(CH3)3CNH2* on Ir(111) at an EtCp precoverage of 1.9 nm⁻² (A = 1.61 nm²) was studied in rev-vdW-DF2, where its shortest bond from adsorbate N to surface Ir equals 2.19 Å, its longest C-C bond length within the adsorbate equals 1.54 Å and its C-N bond length within the adsorbate equals 1.51 Å.